DFT results

amorphous HfO2 surface bearing 6.7 OH groups per nm², reaction O-H* + HfCp(NMe2)3 → O-Hf(C5H5)(NMe2)2* + HNMe2 (HfCp(NMe2)3 = (cyclopentadienyl)tris(dimethylamido)hafnium) at a full inhibitor layer of 1,3-dimethylimidazol-2-ylidene (bound by IMe + H* → C5H9N2*; 0.8 per nm²), in-plane cell area 1.19 nm², pressure of the gas 10 Pa by transition-state theory on rev-vdW-DF2//r²SCAN+rVV10 (remark: not checked against measurements; from a constrained structure, not a true saddle; one patch of a glass that a learned potential made; the rate leaves out the wait in a deeper state, so may be far too fast; the top may be a constrained point on the way into the layer; with estimated vibrations) → log10(r_net / s⁻¹) per site at 150 °C, competing reactions neglected 0.3, log10(r_net / s⁻¹) per site at 250 °C, competing reactions neglected -1.1, log10(r_net / s⁻¹) per site at 350 °C, competing reactions neglected -2.1
BHCl on Mo(110) by optB88-vdW//rev-vdW-DF2 (remark: the same calculation in rev-vdW-DF2 missed its lab check) → formation energy relative to BH3(g), HCl(g) and H2(g) -2.87 eV
gaseous IO, name: iodine monoxide by CCSD(T)//ωB97X-D3(BJ) (remark: not checked against measurements) → vertical IP 9.70 eV, E(neutral) − E(anion) with both at the neutral equilibrium geometry 2.30 eV, adiabatic electron affinity Eea 2.37 eV, vertical electron detachment energy of the anion 2.39 eV
the gas-phase dissociative electron attachment e⁻ + TaI5 → TaI4 + I⁻ by PBE0-D3(BJ)//ωB97X-D3(BJ) (remark: not checked against measurements) → thermochemical threshold at 0 K -0.95 eV